Simulation summary

Li₃Tl₂Br₅ (space group No. 12) was studied in DFT-HSE06, where its theoretical Eg^dir equals 4.291 eV. The (10-10) surface of Cs2LaAgI6 (space group P-3m1) (21.7 Å film) was studied in PBEsol+D3, where its theoretical Eg^dir equals 2.494 eV. Within DFT-r2SCAN, a (110) slab of Sr₂RuH₆ (space group No. 225) (t_film = 8.0 Å) is found to have a theoretical Eg^dir of 2.121 eV. Within DFT-HSE06, CsCNSe (space group No. 62) is found to have a theoretical Eg^dir of 4.833 eV.